DFT results

| crystal | symmetry | case | theory | result |
|---|---|---|---|---|
| PdRh | P3̄m1, No. 164 | - | TM | DOS within ~0.2 eV of E_F 1.934 states/eV per atom; average Fermi velocity 2.629 10⁵ m/s |
| TiHf₂Te₆ | C2/m, No. 12 | ultrathin sheet, 2-layer | r²SCAN+D3(BJ) | DOS within ~0.2 eV of E_F 0.276 states/eV per atom |